Calculated properties

We ran r²SCAN on YAm4N5 (space group I4/m) and found that its mean Bader charge (Y) is 1.94 e, its mean Bader charge (Am) is 1.64 e and its mean Bader charge (N) is -1.70 e.
We ran r2SCAN+U on CuMg14FeO16 (space group P4/mmm) and found that its mean Bader charge (Cu) is 0.98 e, its mean Bader charge (Mg) is 1.74 e, its mean Bader charge (Fe) is 1.58 e and its mean Bader charge (O) is -1.69 e.
We ran r2SCAN+rVV10 on Sm3Au3Bi4 (space group I-43d) and found that its mean Bader charge (Sm) is 1.63 e, its mean Bader charge (Au) is -1.13 e and its mean Bader charge (Bi) is -0.37 e.
When Ba2IrPt3Sb4 (space group P-4m2) is calculated with r²SCAN, the mean Bader charge (Ba) is 1.31 e, the mean Bader charge (Ir) is -0.87 e, the mean Bader charge (Pt) is -1.02 e and the mean Bader charge (Sb) is 0.32 e.
When Mg2InGa (space group P4/mmm) is calculated with r²SCAN, the mean Bader charge (Mg) is 1.47 e, the mean Bader charge (In) is -1.53 e and the mean Bader charge (Ga) is -1.42 e.
We ran r²SCAN on NbRu2Zn (space group P4/mmm) and found that its mean Bader charge (Nb) is 1.29 e, its mean Bader charge (Ru) is -0.76 e and its mean Bader charge (Zn) is 0.23 e.
When Pd8Cu (space group I4/mmm) is calculated with r²SCAN, the mean Bader charge (Pd) is -0.04 e and the mean Bader charge (Cu) is 0.31 e.
When CrNiSi (space group P-62m) is calculated with r²SCAN, the mean Bader charge (Cr) is 0.83 e, the mean Bader charge (Ni) is -0.60 e and the mean Bader charge (Si) is -0.23 e.
When BaMg4AuZn2 (space group R-3m) is calculated with r²SCAN, the mean Bader charge (Ba) is 1.10 e, the mean Bader charge (Mg) is 1.27 e, the mean Bader charge (Au) is -2.89 e and the mean Bader charge (Zn) is -1.64 e.
When LaCe2Pd2Cu2Si4 (space group Immm) is calculated with r²SCAN, the mean Bader charge (La) is 1.56 e, the mean Bader charge (Ce) is 1.58 e, the mean Bader charge (Pd) is -1.12 e, the mean Bader charge (Cu) is -0.35 e and the mean Bader charge (Si) is -0.45 e.
We ran r2SCAN+rVV10 on C6H5N2O6Rb (space group P21/c) and found that its mean Bader charge (Rb) is 0.91 e, its mean Bader charge (C) is 0.25 e, its mean Bader charge (O) is -0.76 e, its mean Bader charge (N) is 0.29 e and its mean Bader charge (H) is 0.31 e.
We ran r²SCAN on FeGeP6 (space group C2/m) and found that its mean Bader charge (Fe) is 0.35 e, its mean Bader charge (Ge) is 0.82 e and its mean Bader charge (P) is -0.20 e.
When Sc2IrPdGa4 (space group Amm2) is calculated with r²SCAN, the mean Bader charge (Sc) is 1.61 e, the mean Bader charge (Ir) is -1.74 e, the mean Bader charge (Pd) is -1.26 e and the mean Bader charge (Ga) is -0.06 e.
We ran r2SCAN+rVV10 on Ag2ScAlSe4 (space group Pmn2_1) and found that its mean Bader charge (Ag) is 0.33 e, its mean Bader charge (Sc) is 1.78 e, its mean Bader charge (Al) is 2.23 e and its mean Bader charge (Se) is -1.17 e.
We ran r²SCAN on MnFeSi (space group P3m1) and found that its mean Bader charge (Mn) is 0.24 e, its mean Bader charge (Fe) is -0.36 e and its mean Bader charge (Si) is 0.13 e.
When Cm3Os2O10 (space group P-1) is calculated with r²SCAN, the mean Bader charge (Cm) is 2.21 e, the mean Bader charge (Os) is 2.29 e and the mean Bader charge (O) is -1.12 e.
When Sr12P5N2 (space group C2/m) is calculated with r2SCAN+rVV10, the mean Bader charge (Sr) is 1.27 e, the mean Bader charge (P) is -2.21 e and the mean Bader charge (N) is -2.03 e.
When MgTi2W (space group P4/mmm) is calculated with r²SCAN, the mean Bader charge (Ti) is 0.69 e and the mean Bader charge (W) is -2.26 e.
When Ti3FeCu2Al3 (space group P-62m) is calculated with r²SCAN, the mean Bader charge (Ti) is 1.13 e, the mean Bader charge (Fe) is -2.00 e, the mean Bader charge (Cu) is -1.44 e and the mean Bader charge (Al) is 0.50 e.
We ran r²SCAN on triclinic stannous pyrophosphate and found that its mean Bader charge (Sn) is 1.54 e, its mean Bader charge (P) is 3.87 e and its mean Bader charge (O) is -1.55 e.
When aluminum tantalate (space group Pnc2) is calculated with r²SCAN, the mean Bader charge (Al) is 2.60 e, the mean Bader charge (Ta) is 3.04 e and the mean Bader charge (O) is -1.41 e.
We ran r2SCAN+rVV10 on AgGa(IO3)4 (space group P-1) and found that its mean Bader charge (Ag) is 0.75 e, its mean Bader charge (Ga) is 2.08 e, its mean Bader charge (I) is 2.72 e and its mean Bader charge (O) is -1.14 e.
We ran r²SCAN on Hf11Co4Al9 (space group Cmmm) and found that its mean Bader charge (Hf) is 1.03 e, its mean Bader charge (Co) is -1.95 e and its mean Bader charge (Al) is -0.39 e.
When FrK2Ag3Bi2 (space group R-3m) is calculated with r2SCAN+rVV10, the mean Bader charge (Fr) is 0.67 e, the mean Bader charge (K) is 0.76 e, the mean Bader charge (Ag) is -0.24 e and the mean Bader charge (Bi) is -0.74 e.